Formula & System & Functional & Remark & ΔE$_{elec}$ of the intermediate (adduct) vs. separated reactants [kJ mol⁻¹] \\
\hline
aqueous-phase Si–O bond scission by H$_3$PO$_4$ in the Si model cluster SiH$_2$(SiH$_3$)-OH & 3 further explicit waters, etchant at 1 mol/L, associative path & ωB97M-V/SMD//B3LYP-D4 & this method missed its lab check; a structure keeps a stray imaginary mode & -27.3 \\